Simulation summary

Compound	Space group	Method	λ_dip (reflectance) [nm]	Reflectance at the dip minimum [%]
tetragonal AgRu2La5	I4/mcm, #140	DFT (r2SCAN)	410	53
ScCu5	P6/mmm	DFT (r2SCAN)	470	50
trigonal Al2GaPd2	P-3m1, #164	DFT (r2SCAN)	400	39
tetragonal RuTaSc	I4/mmm, #139	DFT (r2SCAN)	570	51
tetragonal NiTi2	I4/mcm, #140	DFT (r2SCAN)	420	48
SrAgGa2Al	I-4m2	DFT (r2SCAN)	740	41
orthorhombic Al3PdCa4	Pmm2, #25	DFT (r2SCAN)	520	57
monoclinic AgPdLa2	P21/m, #11	DFT (r2SCAN)	410	39
rhombohedral Pt2Ba6S	R-3, #148	DFT (r2SCAN)	470	12
Ru3Al2B2	Cmmm	DFT (r2SCAN)	410	38
orthorhombic ZnNi3Ca4	Pmm2, #25	DFT (r2SCAN)	500	52
cubic Ga7Cu3	Im-3m, #229	DFT (r2SCAN)	510	75